First-principles data

compound, case, method, remark, A_iso(¹⁰³Rh) [MHz], anisotropic ¹⁰³Rh hyperfine constant b (A∥ = a + 2b) [MHz]
4H-CSi, "Rh_i center, 4H polytype, charge 0, spin 1/2, about C1 symmetry, nucleus: Rh with 4 C at 1.96 to 2.21 Å and 6 Si at 2.14 to 2.57 Å, part of the defect, 1.96 Å from the atom with the most spin", DD-PBE0 on HSE06 geometries, "transition-metal guests' couplings missed their lab check; the orbital term is left out, and may be large", 19.5, 9.42
m-HfO2, "Rh_i center, charge 0, spin 1/2, about C1 symmetry, nucleus: Rh with 5 O at 2.11 to 2.44 Å and 2 Hf at 2.46 to 2.52 Å, part of the defect and with the most spin", PBEsol on HSE06 geometries, "transition-metal guests' couplings missed their lab check; this charge is never the stable one; the orbital term is left out, and may be large", 61.4, 22.9